First-principles data

| formula | symmetry | system | theory | result |
|---|---|---|---|---|
| moissanite-6H (silicon carbide) | - | -0.8% uniaxial strain along [0001] | DFT-PBEsol | energy relative to the unstrained cell 1.136 meV/atom; uniaxial stress, positive in tension -4.334 GPa |
| ZnSiN2 | R-3m | +2% biaxial strain in the (11-20) plane | HSE06@PBE | theoretical band gap 3.4 eV |